DFT results

With r2SCAN+rVV10, we obtain for NbF5/α-cristobalite SiO2(101), single-silanol density 4.9 nm⁻² (intact molecule, surface coverage 0.61 nm^-2) a shortest bond from adsorbate Nb to surface O of 2.25 Å, a shortest hydrogen bond (O-H···F, from the surface's H to the acceptor) of 1.82 Å and a largest change in Nb-F bond length on adsorption of 0.067 Å.